Simulation summary

According to DFT-PBEsol, a neutral Rh vacancy in Rh4NiZnIn2 (P4/mmm) (32-atom cell, from the pure elements) has a ΔE_f of 0.76 eV. According to DFT-r2SCAN, the neutral strontium vacancy (V_Sr) in Sn3La4Sr2O2 (I4/mmm) (33-atom cell, from the pure elements) has a ΔE_f of 3.49 eV. At the DFT-PBEsol level, a neutral copper self-interstitial (Cu_i) in Al3Cu2NiY3 (P31m) (27-atom cell, from the pure elements) shows a ΔE_f of 1.46 eV. At the PET-OMat-S (machine-learned potential) level, neutral palladium on the copper site (Pd_Cu) in CuNiPd6 (C2/m) (32-atom cell, from the pure elements) shows a ΔE_f of 0.28 eV. At the PET-OMAD-S (machine-learned potential) level, the neutral tellurium vacancy (V_Te) (site 2 of 8) in Mo2TiWTe8 (P1) (24-atom cell, from the pure elements) (remark: doubtful: it includes the strain energy of another functional's geometry) shows a ΔE_f of 2.22 eV. At the DFT-PBEsol level, a neutral Au-on-In antisite (site 4 of 4) in Au5Ag3In6Sn2 (Pmm2) (32-atom cell, from the pure elements) shows a ΔE_f of 0.62 eV. According to DFT-r2SCAN, a neutral Zn interstitial in Ca3Au4Zn2In2 (P-3m1) (33-atom cell, from the pure elements) (remark: doubtful) has a ΔE_f of 0.25 eV. According to DFT-PBEsol, the neutral tungsten vacancy (V_W) in Ni2RuW (P4/mmm) (32-atom cell, from the pure elements) has a ΔE_f of 1.66 eV.